DFT results

compound  symmetry  method  density of states within about 0.2 eV of the Fermi energy [states/eV per atom]
Pd5Au2Te  I4/mmm  DFT-r2SCAN  0.601